{"formula": "gaseous CrO2Et2", "case": "name: diethyldioxochromium", "xc": "ωB97X-D3(BJ)", "Hirshfeld atomic charge of Cr [e]": 0.69, "per-atom O Hirshfeld charge [e]": -0.33, "Hirshfeld partial charge of each Et group [e]": -0.02}
{"formula": "ordered Hf0.5Zr0.5O2", "sg": "Pc", "case": "Ga(Hf)–V(O) pair, polar orthorhombic phase, Hf and Zr in alternate (001) planes, charge +2, spin 1/2, on the O site with 2 Hf and 1 Zr at a mean 2.11 Å, about C1 symmetry, nucleus: Ga with 5 O at 1.88 to 2.12 Å, part of the defect, 2.01 Å from the atom with the most spin", "xc": "DD-PBE0 on HSE06 geometries", "remark": "the sign means little, as η is near 1", "nuclear quadrupole coupling constant (NQCC) of gallium-69 [MHz]": 18.6}